First-principles data

| formula | functional | remark | result |
|---|---|---|---|
| AlH₃(N(CH₃)₃)(a) → AlH₂(N(CH₃)₃)(a) + H(a) on ruthenium(0001) | optB88-vdW//rev-vdW-DF2 | the same calculation in rev-vdW-DF2 missed its lab check; it probably has a faster way to split | activation barrier from the adsorbed reactant 0.12 eV; energy of the transition state relative to the gas-phase reactant -3.84 eV |
| the reaction MoHCp(CO)2* → MoHCp(CO)* + CO* on Mo(110) | r2SCAN+rVV10//rev-vdW-DF2 | the same calculation in rev-vdW-DF2 missed its lab check | activation barrier from the adsorbed reactant 0.45 eV |
| the reaction IrH(PF3)* → IrH* + PF3* on Ir(111) | RPBE//rev-vdW-DF2 | an earlier saddle may be higher | activation barrier from the adsorbed reactant 1.02 eV |